4H-silicon carbide (#186), complex formed by arsenic incorporated on the silicon sublattice and a silicon antisite on the carbon site (AsSi–SiC), 4H polytype, charge 0, spin 1/2, on the hexagonal site of C and the quasi-cubic site of Si, about Cs symmetry, nucleus: C with 4 Si at 1.87 to 1.90 Å, 3.38 Å from the atom with the most spin by PBEsol on HSE06 geometries (remark: this charge is never the stable one) → isotropic ¹³C hyperfine coupling constant 35.8 MHz, b(¹³C) (where A∥ = a + 2b) 0.39 MHz, atomic spin population (Voronoi partitioning) 0.009 electrons